Crystal	Space group	Functional	Remark	net magnetic moment μ [μB/atom]
La2MnO4	I4/mmm	r2SCAN+rVV10	the magnetic order is undecided	0.66
MgF2	P42/nmc	rev-vdW-DF2	-	0.00
Si₃ON₃H	No. 9	DFT (r2SCAN)	-	0.00
HfAcLuBaO₆	No. 146	DFT (r2SCAN)	-	0.00
GaCuMg	No. 216	DFT (r2SCAN)	-	0.00
Al₂Ba	No. 129	DFT-PBE	-	0.00
PaBa₂TlO₆	No. 14	DFT (r2SCAN)	-	0.00
TlBF₄	No. 216	DFT (r2SCAN)	-	0.00
NaBa2O2Br	Imm2	r2SCAN+rVV10	-	0.00
MnCsIO₆	No. 149	DFT (r2SCAN)	-	0.00
Al₃YC₃	No. 194	r2SCAN+rVV10	-	0.00
PtLi₂	No. 191	hybrid DFT (HSE06)	-	0.00
YHfNbO6	P-1	DFT (r2SCAN)	-	0.00
ScAsO₃	No. 160	r2SCAN+rVV10	-	0.00
VLiNa₂O₄	No. 43	DFT (r2SCAN)	-	0.00
VScB₄	No. 65	DFT (r2SCAN)	-	0.00